{"formula": "H-terminated 4H-SiC(000-1)", "case": "neutral Ge atom on Si's site, simulation box cross-sectional area: 0.98 nm2", "xc": "HSE06-D3(BJ)//r2SCAN+rVV10", "remark": "its k-points omit Γ, so the gap may be too wide", "calculated gap of the thin slab with its surface states (with Ge in the sixth atomic layer) [eV]": 3.73, "highest occupied level of the slab (with Ge in the sixth atomic layer, relative to vacuum) [eV]": -4.49, "lowest unoccupied level of the slab (with Ge in the sixth atomic layer, relative to vacuum) [eV]": -0.76}
{"formula": "monoclinic HfO2", "sg": "P21/c", "case": "Mg on Hf's site, charge -1, spin 1/2, about C1 symmetry, nucleus: O with 3 Hf at 2.03 to 2.16 Å, 2.82 Å from the atom with the most spin", "xc": "r2SCAN on HSE06 geometries", "remark": "this charge is never the stable one; in a test radical the isotropic part was over 25% off the all-electron value", "¹⁷O isotropic hyperfine coupling constant [MHz]": -8.83, "¹⁷O dipolar hyperfine coupling T (A∥ = a_iso + 2T) [MHz]": -8.48}
{"formula": "a-InGaZnO4", "case": "Ga atom (bonded to 4 O; 3.89 Å from the defect) at an O vacancy holding one H (charge -1; as H on metal; the missing O was bonded to 2 Ga and 1 Zn; nearest metals In at 2.0 Å, In at 2.1 Å, In at 2.4 Å, Ga at 2.8 Å and Ga at 3.5 Å)", "xc": "LAK on r2SCAN geometries", "remark": "such values missed their lab check; a learned potential made the glass; it may ionize in a larger cell; metals trap two of the electrons, and in HSE06 such forms are almost never as stable as charge +1", "⁷¹Ga quadrupole coupling constant (C_Q) [MHz]": -26.0}
{"formula": "OH-terminated amorphous TiO2 (4.1 OH nm⁻²)", "case": "reaction O-H* + Hf(NMe2)4 → O-Hf(NMe2)3* + HNMe2 (Hf(NMe2)4 = tetrakis(dimethylamido)hafnium) at a full inhibitor layer of acetylacetone (enol) (bound by Hacac + OH* → C5H7O2* + H2O; 2.0 per nm²), less one molecule per cell,, 10 Pa gas pressure, 1.46 nm² cell", "xc": "transition-state theory on r2SCAN+rVV10", "remark": "not checked against measurements; one patch of a glass that a learned potential made; with estimated vibrations", "Arrhenius activation energy of the reaction from the adsorbed state at 250 °C [eV]": 0.52, "log10 of the attempt frequency for reaction from the adsorbed state in s⁻¹ at 250 °C": 13.1, "log10 k_fwd (k_fwd in s⁻¹, adsorbed reactant) at 250 °C": 8.1, "log10(k_rev/s⁻¹) at 250 °C": 1.4, "log10 of the fraction of impinging molecules that react at 250 °C": -0.1}
{"formula": "diamond cubic Si", "sg": "Fd-3m", "case": "Pd–H defect pair (Pd_Si–H_i), spin-polarized, total moment 1 μB at charge state 0 and 0 μB at charge state -1", "xc": "HSE06 hybrid DFT", "remark": "the spin is unsure; one vibration describes it poorly; such values missed their lab check", "S (q = 0, from the q = -1 geometry)": 7.9, "ħω_eff, charge state q = 0, along the 0/-1 configuration coordinate [meV]": 24, "S (q = -1, from the q = 0 geometry)": 11, "ħω_eff, charge state q = -1, along the 0/-1 configuration coordinate [meV]": 18, "emission linewidth at 0 K for electron capture by the 0 charge state [eV]": 0.09, "photoluminescence linewidth at 0 K for recombination of a valence-band hole with the defect in charge state -1 [eV]": 0.06}
{"formula": "gas-phase reaction Al(CH3CH(CH3)O)I2 → Al(CH3CH(CH3)O)I + I", "xc": "a collision-limit estimate on r2SCAN-D4//PBE0-D3(BJ) with Lindemann falloff", "remark": "not checked against measurements", "log k upper limit (base 10, k in s⁻¹) at 300 °C and 100 Pa N2": -12.5}
{"formula": "amorphous oxide of In and Zn in the atomic ratio 5:1", "case": "In atom (neighbours O at 2.06, 2.09, 2.13, 2.16 and 2.35 Å; nearest metal In at 3.24 Å; 2.16 Å from the defect) at an O vacancy (charge +1; the missing O was bonded to 3 In; nearest metals In at 1.8 Å, In at 2.0 Å, In at 2.2 Å, In at 3.6 Å and In at 3.6 Å)", "xc": "LAK on r2SCAN geometries", "remark": "a learned potential made the glass; this form is never the stable one in HSE06", "s-orbital spin population in the atom's PAW sphere [electrons]": -0.003, "p component of the local spin magnetization in the PAW sphere [electrons]": 0.006, "d-orbital spin population in the atom's PAW sphere [electrons]": 0.010}
{"formula": "gaseous PhCOOH", "case": "name: benzoic acid", "xc": "ωB97X-D3(BJ)", "shortest carbon–oxygen bond length [Å]": 1.208, "longest C-O bond [Å]": 1.354, "bond distance d(O–H) [Å]": 0.970, "smallest carbon-carbon bond distance [Å]": 1.393, "longest C–C bond distance [Å]": 1.494, "bond distance d(C–H) [Å]": 1.093}
{"formula": "gas-phase ion-pair formation e⁻ + Hf(CH2SiMe3)Cl3 → Hf(CH2SiMe3)Cl2⁺ (rearranged) + Cl⁻ + e⁻", "xc": "ωB97M-V//ωB97X-D3(BJ)", "remark": "not checked against measurements", "0 K thermochemical threshold energy [eV]": 7.54}
{"formula": "cubic diamond (C)", "case": "Mn interstitial defect (Mn_i), defects of charge +1 at 1 × 10²⁰ cm⁻³, no scattering by free electrons or holes", "xc": "PBEsol (partly with r2SCAN force constants) + T-matrix and Boltzmann transport", "remark": "the same calculation in r2SCAN missed its lab check on dopants that give free carriers; from a small supercell, whose images affect the defect strongly; rough, as a distortion around the defect is nearly unstable", "mean phonon scattering rate at 4 THz due solely to defect-induced IFC changes [ns⁻¹]": 43, "mean phonon scattering rate at 6 THz due solely to defect-induced IFC changes [ns⁻¹]": 450, "mean phonon scattering rate at 8 THz due solely to defect-induced IFC changes [ns⁻¹]": 160, "mean phonon scattering rate at 12 THz due solely to defect-induced IFC changes [ns⁻¹]": 220, "mean phonon scattering rate at 16 THz due solely to defect-induced IFC changes [ns⁻¹]": 220, "mean phonon scattering rate at 24 THz due solely to defect-induced IFC changes [ns⁻¹]": 190}
{"formula": "N,N'-dimethylacetamidinate (Me-amd) dissociation Al(Me-amd)(C2H5)2* → Al(C2H5)2* + Me-amd* on Al/Sc-terminated Al3Sc(111)", "case": "Me-amd: N,N'-dimethylacetamidinate", "xc": "RPBE//rev-vdW-DF2", "transition-state level on the energy profile, with the gas-phase reactant as zero [eV]": 0.61}
{"formula": "H-elimination step SiHN(C(CH3)(NCH3))(CH3)(ad) → SiN(C(CH3)(NCH3))(CH3)(ad) + H(ad) on Ir(111)", "xc": "harmonic transition-state theory on RPBE//rev-vdW-DF2", "log10 kf(200 °C) in s⁻¹": 1.6, "log10 kf(300 °C) in s⁻¹": 3.5, "log10 kf(400 °C) in s⁻¹": 4.8, "300 °C reverse rate constant per site at unit coverages, log10(k/s⁻¹)": 0.3}